First-principles data

Compound & Symmetry & Method & Result \\
\hline
ZnCuPd3 & Cmcm, #63 & DFT-PBEsol & Voigt–Reuss–Hill shear modulus 54.70 GPa; isotropic Young's modulus in the Voigt–Reuss–Hill (VRH) scheme 149.1 GPa; ν (Hill average) 0.363; polycrystalline P-wave velocity 4.815 km s⁻¹; transverse acoustic velocity vT in polycrystalline form 2.233 km s⁻¹; ΘD (elastic) 313.9 K \\
Pd2Sc2Ge & C2/c, #15 & PET-OMat-S (machine-learned potential) & Voigt–Reuss–Hill shear modulus 39.26 GPa; isotropic Young's modulus in the Voigt–Reuss–Hill (VRH) scheme 105.3 GPa; ν (Hill average) 0.341; polycrystalline P-wave velocity 4.841 km s⁻¹; transverse acoustic velocity vT in polycrystalline form 2.378 km s⁻¹; ΘD (elastic) 303.6 K \\
Ga2In2Ca4PN3 & I4mm, #107 & MACE-MPA-0 (machine-learned potential) & Voigt–Reuss–Hill shear modulus 26.42 GPa; isotropic Young's modulus in the Voigt–Reuss–Hill (VRH) scheme 68.35 GPa; highest Gamma-point phonon wavenumber of the calculated cell 625.6 cm⁻¹; ΔH_mix relative to Ca2InGaN2 (P4mm) and Ca2InGaP2 (P4mm) 74.41 meV atom⁻¹; ν (Hill average) 0.294; polycrystalline P-wave velocity 4.580 km s⁻¹ \\
PtGaS & P21 & DFT-PBEsol & Voigt–Reuss–Hill shear modulus 64.56 GPa; isotropic Young's modulus in the Voigt–Reuss–Hill (VRH) scheme 166.8 GPa; ν (Hill average) 0.292; polycrystalline P-wave velocity 4.760 km s⁻¹; transverse acoustic velocity vT in polycrystalline form 2.581 km s⁻¹ \\
TaSc4PN4 & Immm, #71 & MACE-MPA-0 (machine-learned potential) & Voigt–Reuss–Hill shear modulus 130.5 GPa; isotropic Young's modulus in the Voigt–Reuss–Hill (VRH) scheme 317.0 GPa; highest Gamma-point phonon wavenumber of the calculated cell 524.0 cm⁻¹; ΔH_mix relative to Sc4TaN5 (Immm) and Sc4TaP5 (Immm) 145.3 meV atom⁻¹; ν (Hill average) 0.215; polycrystalline P-wave velocity 7.744 km s⁻¹ \\
ordered Ta0.75Nb0.25Rh3 & Im-3m, #229 & MACE-MPA-0 (machine-learned potential) & Voigt–Reuss–Hill shear modulus 147.7 GPa; isotropic Young's modulus in the Voigt–Reuss–Hill (VRH) scheme 376.9 GPa; highest Gamma-point phonon wavenumber of the calculated cell 234.8 cm⁻¹; ΔH_mix relative to TaRh3 (Pm-3m) and NbRh3 (Pm-3m) -1.550 meV atom⁻¹; ν (Hill average) 0.276; polycrystalline P-wave velocity 6.049 km s⁻¹ \\
ZnV4C2S & P-6m2, #187 & PET-MAD-S 1.6 (machine-learned potential) & Voigt–Reuss–Hill shear modulus 104.0 GPa; isotropic Young's modulus in the Voigt–Reuss–Hill (VRH) scheme 253.2 GPa; single-crystal elastic constant C11 292.2 GPa; single-crystal elastic constant C12 69.75 GPa; single-crystal elastic constant C13 99.39 GPa; single-crystal elastic constant C33 224.3 GPa \\
Ba2MgAs2 & Cmc21 & MACE-MPA-0 (machine-learned potential) & Voigt–Reuss–Hill shear modulus 18.28 GPa; isotropic Young's modulus in the Voigt–Reuss–Hill (VRH) scheme 46.30 GPa; ν (Hill average) 0.266; polycrystalline P-wave velocity 3.580 km s⁻¹; transverse acoustic velocity vT in polycrystalline form 2.021 km s⁻¹; ΘD (elastic) 208.0 K \\
CsAcCl4 & Fd-3m & PET-MAD-S 1.6 (machine-learned potential) & Voigt–Reuss–Hill shear modulus 7.28 GPa; isotropic Young's modulus in the Voigt–Reuss–Hill (VRH) scheme 20.00 GPa; single-crystal elastic constant C11 40.35 GPa; single-crystal elastic constant C12 19.13 GPa; single-crystal elastic constant C44 5.64 GPa; highest Gamma-point phonon wavenumber of the calculated cell 218.7 cm⁻¹ \\
SnY2La2GeO & Cmcm, #63 & SevenNet-0 (machine-learned potential) & Voigt–Reuss–Hill shear modulus 17.56 GPa; isotropic Young's modulus in the Voigt–Reuss–Hill (VRH) scheme 48.45 GPa; highest Gamma-point phonon wavenumber of the calculated cell 289.6 cm⁻¹; ΔH_mix relative to La2Y2Sn2O (I4/mmm) and La2Y2Ge2O (I4/mmm) -1.708 meV atom⁻¹; ν (Hill average) 0.380; polycrystalline P-wave velocity 3.870 km s⁻¹ \\
Rb2CaZn2Se4 & C2/m & DFT-HSE06 & Voigt–Reuss–Hill shear modulus 15.74 GPa; isotropic Young's modulus in the Voigt–Reuss–Hill (VRH) scheme 39.31 GPa; ν (Hill average) 0.249; polycrystalline P-wave velocity 3.331 km s⁻¹; transverse acoustic velocity vT in polycrystalline form 1.926 km s⁻¹; ΘD (elastic) 208.1 K \\
Rh8Al & I4/mmm & PET-OMAD-S (machine-learned potential) & Voigt–Reuss–Hill shear modulus 143.1 GPa; isotropic Young's modulus in the Voigt–Reuss–Hill (VRH) scheme 361.2 GPa; single-crystal elastic constant C11 472.3 GPa; single-crystal elastic constant C12 113.3 GPa; single-crystal elastic constant C13 177.7 GPa; single-crystal elastic constant C33 396.2 GPa \\
CuLiRbAs & P2_1/m, #11 & DFT-PBEsol & Voigt–Reuss–Hill shear modulus 11.66 GPa; isotropic Young's modulus in the Voigt–Reuss–Hill (VRH) scheme 30.26 GPa; highest Gamma-point phonon wavenumber of the calculated cell 354.0 cm⁻¹; ν (Hill average) 0.298; polycrystalline P-wave velocity 3.257 km s⁻¹; transverse acoustic velocity vT in polycrystalline form 1.748 km s⁻¹ \\
Ga8S8Te3Se & Pmm2 & PET-OMat-S (machine-learned potential) & Voigt–Reuss–Hill shear modulus 18.09 GPa; isotropic Young's modulus in the Voigt–Reuss–Hill (VRH) scheme 43.65 GPa; highest Gamma-point phonon wavenumber of the calculated cell 358.7 cm⁻¹; ΔH_mix relative to Ga2S2Te (I41md) and Ga2S2Se (I41md) 0.893 meV atom⁻¹; ν (Hill average) 0.207; polycrystalline P-wave velocity 3.513 km s⁻¹ \\
SnHf4S3Se7 & P3m1, #156 & rVV10 & Voigt–Reuss–Hill shear modulus 22.24 GPa; isotropic Young's modulus in the Voigt–Reuss–Hill (VRH) scheme 55.41 GPa; single-crystal elastic constant C11 115.6 GPa; single-crystal elastic constant C12 25.94 GPa \\
Ca2ScAgTe4 & P2/m & DFT-PBEsol & Voigt–Reuss–Hill shear modulus 22.80 GPa; isotropic Young's modulus in the Voigt–Reuss–Hill (VRH) scheme 59.32 GPa; ν (Hill average) 0.301; polycrystalline P-wave velocity 3.827 km s⁻¹; transverse acoustic velocity vT in polycrystalline form 2.042 km s⁻¹; ΘD (elastic) 223.1 K \\